compound & symmetry & system & method & result \\
\hline
tetragonal LaRuGa$_{3}$ & I4mm, No. 107 & - & r2SCAN+rVV10 & shear modulus 31 GPa; Young's modulus 85 GPa \\
MgIn2GeN4 & Pc & (010) surface & DFT-r2SCAN & surface energy 1.5 J/m2 \\
orthorhombic La$_{9}$Ni$_{5}$O$_{19}$ & Fmm2, No. 42 & Cl$_{i}$ defect & r2SCAN+U & volume that one added Cl atom takes up 4.9 Å³; change of the cell's net moment with one Cl atom added 0.76 μB \\
perovskite calcium hafnate & - & - & derived from HSE06, and from the study of doping limits (r2SCAN, against HSE06's band edges) & span between the two doping limits 4.17 eV \\